Computed values

Be7SiN6 (space group Pc)
functional: r2SCAN, of the electrons alone, at long wavelengths
real part of the refractive index: 2.090
optical birefringence: 0.078

Be2VO3F3 (space group C2)
functional: LDA, of the electrons alone, at long wavelengths
real part of the refractive index: 1.677
optical birefringence: 0.089

Au3 Na1 Se2 (space group P-3m1)
functional: r2SCAN, of the electrons alone
real part of the refractive index: 2.775

Ca2 Ni1 O6 Ti1 (space group C2/m)
functional: r2SCAN, of the electrons alone, at long wavelengths
real part of the refractive index: 3.091
optical birefringence: 0.084

Cd1 O6 Pt3 (space group Cmmm)
functional: r2SCAN, of the electrons alone, at long wavelengths
real part of the refractive index: 3.360
optical birefringence: 0.735

Cu1 K1 Se3 Th1 (space group Cmcm)
functional: r2SCAN, of the electrons alone
real part of the refractive index: 2.389

Li2 O6 Ti1 W1 (space group R3)
functional: r2SCAN, of the electrons alone, at long wavelengths
real part of the refractive index: 2.272
optical birefringence: 0.073

ErSc3O6 (space group Ibca)
functional: r2SCAN, of the electrons alone, at long wavelengths
real part of the refractive index: 2.033
optical birefringence: 0.012

CaAl2O4 (space group P63)
functional: r2SCAN, of the electrons alone, at long wavelengths
real part of the refractive index: 1.666
optical birefringence: 0.015
experimental value: CaAl2O4 (P21/c): refractive index 1.643 (at 589 nm), size of the birefringence 0.02 (single crystal, at 589 nm)

Na1 P1 Zn1 (space group P4/nmm)
functional: r2SCAN, of the electrons alone, at long wavelengths
real part of the refractive index: 2.804
optical birefringence: 0.456

Ag1 Nd1 O6 Ti2 (space group R32)
functional: r2SCAN, of the electrons alone, at long wavelengths
real part of the refractive index: 2.571
optical birefringence: 0.044

SrAgP (space group P63/mmc)
functional: r2SCAN, of the electrons alone, at long wavelengths
real part of the refractive index: 3.320
optical birefringence: 0.716